Calculated properties

| compound | space group | case | theory | remark | result |
|---|---|---|---|---|---|
| Rb2AgNbS4 | - | (010) film, about 14 Å thick, with Se for the outermost S | PBEsol | - | CBM depth below vacuum 3.32 eV |
| ScZrSi | #189 | neutral Sc-on-Si antisite defect (Sc(Si)) (next to 6 Sc and 3 Zr), periodic cell with 27 atoms | r2SCAN | - | density of states within about 0.4 eV of the Fermi energy 0.908 states/eV per atom |
| NiAs-type cobalt monoantimonide | #194 | - | r²SCAN+SOC | - | density of states within about 0.4 eV of the Fermi energy 0.667 states/eV per atom |
| Sc₂FeCo₃ | #166 | Ti replacing Sc (Ti(Sc)), substituted fraction x = 1/8 | r2SCAN | doubtful | substitutional energy 0.22 eV |
| Sr₂PtNi₃Sb₄ | #115 | neutral missing Sb atom (v(Sb)) (site 1 of 3), 30-atom cell, μ_i = μ_i(pure element) | optB88-vdW | doubtful: it includes the strain energy of another functional's geometry | formation energy E_f 0.93 eV |
| Hg3Mg6Se4S2Te3 | Cm | - | PET-OMat-S (machine-learned potential) | - | E_form -0.84 eV per atom |
| Pt₅Al | #65 | - | MEAM (force field) | - | Hill-averaged shear modulus G_H 71.24 GPa; Hill Young's modulus E_H 197.0 GPa; Voigt-Reuss-Hill Poisson ratio ν_VRH 0.383; polycrystalline longitudinal sound velocity 4.457 km/s; transverse elastic wave velocity in the polycrystal 1.942 km/s; Debye temperature derived from elastic moduli 266.6 K |
| ordered Mg₀.₂₅Cd₀.₂₅Hg₀.₅Te | #160 | - | r2SCAN | - | CBM effective mass 0.04 m_0 |
| Zr₃Te | #123 | (110) slab, film thickness 7.8 Å | PBEsol | - | vacuum work function 3.81 eV |
| Mn₂FeSi | #139 | Bi replacing Si (Bi(Si)), substituted fraction x = 1/8 | SOGGA | doubtful | density of states within about 0.4 eV of the Fermi energy 0.896 states/eV per atom; spin polarization near E_F 71.47 %; total spin moment m_s of the cell 17.09 μ_B; largest local spin magnetic moment μ_spin 2.731 μ_B |
| SrRu₂O₆ | #162 | Os replacing Ru (Os(Ru)), substituted fraction x = 1/6 | PBEsol | doubtful: the cells may be in different spin or electronic states, so their differences needn't come from the stated change | substitutional energy -0.52 eV |
| WPt₂Cu | #123 | (110) slab, film thickness 7.8 Å | PET-MAD-S 1.6 (machine-learned potential) | - | E_surf 2.57 J/m² |
| beta-TiCu₄ | - | (001) slab, film thickness 12.8 Å | PBEsol | - | E_surf 2.14 J/m² |
| TaIr | #51 | In replacing Ta (In(Ta)) (site 1 of 2), substituted fraction x = 1/12 | r2SCAN | - | substitutional energy 1.29 eV |
| CdZn2SeTe2 | I-4m2 | - | r2SCAN | - | E_form -0.62 eV per atom |
| CaCu₂Al | #166 | neutral H at an interstitial site (Hᵢ), periodic cell with 32 atoms | PBEsol | - | density of states within about 0.4 eV of the Fermi energy 0.426 states/eV per atom |